Within HSE06 hybrid DFT, rhombohedral B2O12Te3 (R-3m) is found to have a net spin moment of 0.00 μB/atom.

Within r2SCAN+U, Ba16LaCu7TaTe7O48 (P2/m) is found to have a rigidity modulus of 57 GPa and a Young's modulus of 149 GPa.

Within r2SCAN meta-GGA, orthorhombic BaIrZn2 (Cmcm) is found to have a formation enthalpy of -0.33 eV/atom.

cubic Cu2Ni5Zn6(110) surface (I-43m) was studied in r2SCAN meta-GGA (remark: on (110), next to Ni), where its r2SCAN H2O(g) dissociative chemisorption barrier equals 0.20 eV, its E_a(H2O* dissociation, r2SCAN) equals 0.74 eV, its TS energy for H2O bond scission calculated with the r2SCAN meta-GGA equals 0.2 eV and its H2O dissociated-state energy with the fragments next to each other (r2SCAN meta-GGA) equals -1.12 eV.

Within an optimally tuned hybrid (PBE-based, with a spin-orbit correction), monoclinic CaHfSe6Y2 (C2/m) is found to have a calculated smallest vertical gap minus fundamental gap at the optimally tuned hybrid level of 0.71 eV.

Within r2SCAN meta-GGA, cubic CdS4Tb2 (Fd-3m) is found to have a rigidity modulus of 24 GPa and a Young's modulus of 65 GPa.

Within HSE06 hybrid DFT, orthorhombic O8SnTi3 (Immm) is found to have a calculated E_g^dir of 3.44 eV, a calculated fundamental gap including spin–orbit effects of 3.44 eV, a density of 5.03 g/cm³ and an energy above the lowest-energy combination of other phases of 50 meV per atom.

Within r2SCAN meta-GGA, NaLiLa4Co2O12 (P-1) is found to have a site magnetic moment (max.) of 1.42 Bohr magnetons, a volume magnetization μ_0M of 0.20 T and an energy by which FM order is favored over the best competing order of 2 meV per magnetic atom.